Calculated properties

Cs3NaGa4Te6 (C2/m, monoclinic) was studied in r²SCANh, where its theoretical bandgap equals 1.78 eV.

Within r²SCAN+U, YTiF6 (P-1, triclinic) is found to have a ΔE_f of -4.04 eV atom⁻¹.

Within r2SCAN, Sr4Sb2O9 (P321) is found to have a ΔE_f of -2.52 eV atom⁻¹.

Sr3MnAsF5 (P6_3mc, hexagonal) was studied in HSE06, where its theoretical direct gap E_g^dir equals 2.37 eV, its density equals 4.35 g/cm^3 and its energy relative to the most stable decomposition products equals 80 meV/atom.

NiCoS2 (P3m1) was studied in r²SCAN+rVV10, where its theoretical bandgap equals 0.00 eV.

NiPd2O3 (C2/m) was studied in r²SCAN+U, where its theoretical bandgap equals 0.00 eV.

Hf2SiN4 (Pca2_1, orthorhombic) was studied in r²SCAN+rVV10, where its magnetic moment per atom equals 0.00 μB per atom.

ZrMo2O5 (P1, triclinic) was studied in r2SCAN (remark: the magnetic order is undecided), where its maximum local magnetic moment equals 0.42 μB, its spontaneous magnetization equals 0.01 T, its modulus of the electron spin polarization P(E_F) equals 0.00 % and its lowest energy among non-FM spin configurations, referenced to FM equals -7 meV per magnetic atom.

MgMnScO4 (Cm, monoclinic) was studied in r²SCAN+U (remark: the magnetic order is undecided), where its magnetic moment per atom equals 0.57 μB per atom.

Within r2SCAN, Ba2Bi2OSe4 (Pnma, orthorhombic) is found to have a density of 6.19 g/cm^3, an energy relative to the most stable decomposition products of 74 meV/atom and a cohesive energy of 3.84 eV atom⁻¹.

Within HSE06, BeNiAlO4 (P2_1/c, monoclinic) is found to have a modulus of elasticity (HSE06) of 337 GPa, a shear modulus of elasticity of 136.2 GPa and a Heyd–Scuseria–Ernzerhof (HSE06) bulk modulus B of 216 GPa.

Within r2SCAN, Sr3BiMnFeTa2O12 (Cc) is found to have a maximum local magnetic moment of 3.97 μB, a spontaneous magnetization of 0.00 T and a lowest energy among non-FM spin configurations, referenced to FM of -154 meV per magnetic atom.

Within r²SCAN+U+rVV10, the (110) surface of Fr4MnCl6 (I4/mmm) (no spin) is found to have an E_surf of 0.22 J/m^2.

ordered Sc0.75In0.25N (P4/nmm, tetragonal) was studied in PET-MAD, harmonic, on a structure that the potential relaxed and DFT didn't, where its minimum optical mode frequency at Γ from a machine-learning force field (MLFF, imaginary modes negative) equals 19 cm-1, its highest Γ-point phonon frequency without LO-TO splitting (machine-learning potential) equals 626 cm-1, its phonon ω_min over cell-doubling q (ML potential, < 0 if imaginary) equals 9 cm-1, its MLIP minimum phonon frequency ω_min (negative if imaginary, otherwise 0) equals 0 cm-1, its maximum phonon frequency (machine-learning potential) equals 640 cm-1 and its first moment of the normalised phonon DOS from a machine-learned potential equals 352 cm-1.

Within r2SCAN, FeHgSn2 (P-6m2) is found to have a ΔE_f of 0.12 eV atom⁻¹.

Cs9TaAs8I6(110) (P4, tetragonal) was studied in r²SCAN+rVV10, where its E_surf equals 0.22 J/m^2.

Ti2VTeSe4 (C2/m) was studied in r²SCAN+rVV10, where its cell volume per atom equals 21.7 Å^3/atom.

YFe3Co2 (P6/mmm) was studied in r²SCAN+rVV10, where its maximum local magnetic moment equals 2.82 μB, its spontaneous magnetization equals 1.46 T, its modulus of the electron spin polarization P(E_F) equals 53 % and its lowest energy among non-FM spin configurations, referenced to FM equals 171 meV per magnetic atom.

Within r2SCAN, BaBiSbSe2 (P4/nmm, tetragonal) is found to have a cell volume per atom of 31.9 Å^3/atom.

BaCoGaN2 (R-3m, rhombohedral) was studied in r2SCAN, where its maximum local magnetic moment equals 1.03 μB, its spontaneous magnetization equals 0.10 T, its modulus of the electron spin polarization P(E_F) equals 31 % and its lowest energy among non-FM spin configurations, referenced to FM equals 33 meV per magnetic atom.

Within r2SCAN, AlOsO4 (P-1, triclinic) (remark: not an altermagnet) is found to have a current spin polarization P (maximized over direction) of 0.00 %, a largest altermagnetic splitting between spin-up and spin-down bands of 0.00 eV and an average altermagnetic spin splitting of 0.000 eV.

Within r2SCAN, TaFe5C (P4/mmm, tetragonal) is found to have a maximum local magnetic moment of 2.92 μB, a spontaneous magnetization of 1.81 T, a modulus of the electron spin polarization P(E_F) of 45 % and a lowest energy among non-FM spin configurations, referenced to FM of 33 meV per magnetic atom.

Within r²SCAN+rVV10, SbS2F6 (P21/c) is found to have a cell volume per atom of 15.6 Å^3/atom.

Within r2SCAN, Zn3MnVN4 (P31m, trigonal) is found to have a theoretical bandgap of 0.00 eV.